[DFT-LDA] TeAsCl (space group P3m1), atomically thin sheet, 2L: mean electron effective mass = 0.20 m_e
[r2SCAN+D3(BJ)] InSb3Te6 (space group Pm): density = 6.389 g/cm³, mean distance to the nearest neighbour = 2.984 Å, lattice constant a = 7.370 Å, lattice constant b = 4.284 Å, lattice constant c = 10.51 Å, β of the conventional cell = 102.7 °